| crystal | space group | case | method | remark | result |
|---|---|---|---|---|---|
| interstitial C at the coherent interface of C54 TiSi2(001) with O-terminated α-quartz SiO2(0001) | - | most stable site, one solute atom per 0.59 nm², matched at 1:1 surface cells, rotated by 0.1°, SiO2 strained by -2.9% and -3.4%, with a the shortest axis and c the longest | r2SCAN | an idealized interface, with no sites tried inside the SiO2 | shortest C–Si interatomic distance involving the solute 1.84 Å; shortest C–Ti interatomic distance involving the solute 2.34 Å; q_Bader of the C solute -2.69 e; Voronoi atomic volume of segregated C 12.7 Å^3 |
| gaseous TaHF4 | - | name: tetrafluorohydridotantalum | ωB97X-D3(BJ) | - | widest F–Ta–H angle 117 ° |
| hole-induced peroxide defect (self-trapped holes, net charge +2) in amorphous In-Ga-Zn oxide of atomic ratio In:Ga:Zn = 4:1:1 | - | in a few-Å radius around an O site at the VB edge, original nearest neighbors Zn 1.91 Å, Zn 1.91 Å, In 2.12 Å | DD-PBE0 | a learned potential made the glass; not checked against measurements, and a related check on crystals missed; a single hole may be bound too weakly; one site in one model | effective electron–electron correlation energy U -0.64 eV |
| hydrogenated amorphous silicon carbonitride (a-SiCN:H, 39 at.% H, Si₃₆N₂₂C₂₈H₅₄ cell) | - | one NH3 molecule, diffusion bottleneck in a single cell, its center 1.84 Å from the closest atom of the guest-free glass, closest contact d(H···H) = 1.97 Å | transition-state theory on r2SCAN+rVV10 | not checked against measurements; the glass is a bond-switching model; may hold only below about 10^4 Pa; uncertain by an order of magnitude or more; a real film may be far more permeable | base-10 logarithm of the gas permeability of that cell in mol/(m·s·Pa) at 25 °C in the dilute limit -15.1 |
| bare W(110) versus amorphous Si3N4 with 4.3 NH2 and 4.3 NH per nm² | - | initial uptake of HfCl4 after the inhibitor pyrrole (100 Pa; a full layer wherever it stays), precursor at 10 Pa | transition-state theory on optB88-vdW//r2SCAN+rVV10 (no better than guessing on published processes) | r2SCAN+rVV10 missed its lab check on sticking probabilities; first steps on ideal surfaces, not a film's selectivity; one patch of a glass that a learned potential made; the slab has a lower form; this approach missed its lab check on selectivity; uptake on Si3N4 is rough; uptake on W(110) may be too low | lg of the substrate-to-substrate uptake rate ratio, W(110) divided by Si₃N₄, T = 150 °C -14.1; lg of the substrate-to-substrate uptake rate ratio, W(110) divided by Si₃N₄, T = 250 °C -12.5; lg of the substrate-to-substrate uptake rate ratio, W(110) divided by Si₃N₄, T = 350 °C -11.3 |
| Pt(CH₃)(CO)(ads) → Pt(CH₃)(ads) + CO(ads) on Pt(111) | - | - | optB88-vdW//rev-vdW-DF2 | this method puts whole depositions too far uphill | ΔE_rxn (species adsorbed separately) 0.04 eV |
| clean a-InGaZnO₄ slab | - | C atom (bonded to 3 H and Ga, and to Zn of the surface) of intact adsorbed GaMe3, at a coverage of 0.86/nm² | PBEsol ΔSCF on r2SCAN+rVV10 geometries | not checked against measurements; one small patch, and a learned potential made the glass; at best metastable, as a reacted form is lower | C 1s CLS (ref.: C bonded to 3 H and Ga in GaMe3 gas) -0.08 eV |
| Al3Sc | Pm-3m | stoichiometric crystal | RPBE + transition-state theory with r2SCAN vibrations | the same calculation in r2SCAN missed its lab check on diffusion in compounds; a lower path may exist | E_a of the net-transport (non-tracer) diffusivity of Sc at 300 °C 3.58 eV; log10 D_Sc (cm²/s) at 100 °C, net transport, not tracer -47.6; log10 D_Sc (cm²/s) at 300 °C, net transport, not tracer -30.7; log10 D_Sc (cm²/s) at 400 °C, net transport, not tracer -26.1 |
| bare hexagonal La2O3(0001) | - | reaction HfCl4 → HfCl3* + Cl* (dissociative adsorption), slab model with a 1.20 nm² lateral cell | r2SCAN+rVV10 | this method missed its lab check on barriers; a lower path may exist; the saddle may be that of another motion | activation energy from the adsorbed state 0.71 eV; apparent barrier referenced to separated reactants -2.17 eV; reverse barrier height E_b,rev 0.03 eV |
| antipolar orthorhombic (Pbca) ZrO2 with Ti on 6.25% of the cation sites | - | clamped to the polar phase's (111) plane at 0% biaxial strain, in its own lowest orientation, one quasi-random Zr30Ti2O64 cell | r2SCAN+rVV10 | - | cell volume normalised by the number of cation sites 33.42 Å^3; in-plane film stress, averaged over the two in-plane directions (tensile > 0) 1.5 GPa |
| reaction NiH₂(g) → NiH(g) + H(g) | - | - | r2SCAN-D4//ωB97X-D3(BJ) | not checked against measurements; a ground state's spin is unsure | bond cleavage energy at 0 K 2.21 eV |
| Al_Sc substitutional defect at the coincidence-site interface of Al₃Sc(111) and TiN(111), the latter Ti-terminated | - | one antisite in an interface area of 0.87 nm², surface-cell ratio 1:4, relative rotation 0°, mismatch accommodated in TiN (-3.4%, -3.4%) | r2SCAN | not checked against measurements; an idealized interface, with no sites tried inside the TiN; the conductor would break within itself first | free-surface segregation energy of an antisite atom from a substitutional site in bulk Al₃Sc to the Al₃Sc fracture surface (negative if bound) -0.88 eV |
| zircon (ZrSiO₄) | - | hydrogen in an interstitial position (Hᵢ), charge -1, atom: Zr with 8 O at 2.13 to 2.29 Å, 4.1 Å from the defect | r2SCAN | - | Zr Bader charge q (ground state) 2.74 e; change in Zr Bader charge relative to the perfect crystal -0.01 e |
| gaseous MoOBr3 | - | name: tribromooxomolybdenum | ωB97X-D3(BJ) | - | Mo–O interatomic distance 1.637 Å; distance between the central Mo atom and a coordinating Br atom 2.382 Å; smallest Br–Mo–Br valence angle 103 °; θ_max(Br–Mo–Br) 116 °; Br-Mo-O bond angle (min.) 104 °; widest Br–Mo–O angle 115 ° |
| amorphous Si₂N₂O network | - | one Ne atom, passing through a ring of 5 Si, 4 N and 1 O at one periodic cell's bottleneck, centred 1.85 Å from the nearest atom of the undisturbed structure, closest contact 2.19 Å between Ne of the gas and O of the glass | r2SCAN on r2SCAN+rVV10 geometries | not checked against measurements; a learned potential made the glass | activation energy for permeation, from the gas phase to the top of the easiest path through the glass 2.37 eV; diffusion energy barrier ΔE_diff (top of the easiest pathway through the glass, with the lowest-energy site as zero) 2.38 eV |
| β-silicon nitride | - | hydrogen-silicon pair (Hᵢ–Si_N), 0 charge state, on the nitrogen site with 3 silicon neighbors between 1.73 and 1.74 Å | r2SCAN | such values missed their lab check; the frozen core may make Si's shifts 10 to 20% too large | Si 2p binding energy shift relative to defect-free bulk in the initial-state approximation (single atom 0.7 Å from the defect centre) -3.43 eV; initial-state Si 2p core-level binding energy shift relative to the pristine crystal, averaged over 2 atoms at 2.4 Å from the defect center (lower value of 2 inequivalent site types at that distance) -0.87 eV; initial-state Si 2p core-level shift (CLS, binding-energy scale) from pristine bulk for one atom in the shell 2.4 Å from the defect center, higher in value of the shell's 2 site classes -0.54 eV; Si 2p binding energy shift relative to defect-free bulk in the initial-state approximation (single atom 2.8 Å from the defect centre) 0.17 eV; Si 2p binding energy shift relative to defect-free bulk in the initial-state approximation (single atom 3.7 Å from the defect centre) 0.08 eV |